Computed values

| compound | symmetry | case | method | remark | highest Γ-point phonon frequency [cm-1] |
|---|---|---|---|---|---|
| ScBiO3 | Cc | (001) biaxial strain, ε = -1.5% | r2SCAN | without LO-TO splitting | 672 |
| NiCoO2 | R-3m | +3.6% biaxial strain in the (0001) plane | HISS | without LO-TO splitting | 800 |